Computed values

| compound | system | method | remark | Arrhenius activation energy of molecular desorption at 250 °C [eV] | log10 of the first-order rate constant for molecular desorption in s⁻¹ at 150 °C | log10 of the first-order rate constant for molecular desorption in s⁻¹ at 250 °C |
|---|---|---|---|---|---|---|
| a-SiO<sub>2</sub> with a surface OH coverage of 4.1 per nm² | bis(ethylbenzene)molybdenum adsorbed on a full inhibitor layer of (dimethylamino)trimethylsilane (bound by SiMe3(NMe2) + H* → SiC3H9* + C2H7N; 2.8 per nm²), supercell area of 1.45 nm² | transition-state theory on HSE06-D3(BJ)//r²SCAN+rVV10 | not checked against measurements; one patch of a glass that a learned potential made; the slab has a lower form; with estimated vibrations | 0.65 | 10.7 | 12.2 |